First-principles data

When Ta(CH$_{3}$OH)(NH$_{2}$)(ads) → Ta(NH$_{2}$)(ads) + CH$_{3}$OH(ads) on ε-TaN(10-11) (N termination) is calculated with rev-vdW-DF2 (remark: this method missed its lab check), the forward activation barrier from the adsorbed reactant is 0.73 eV.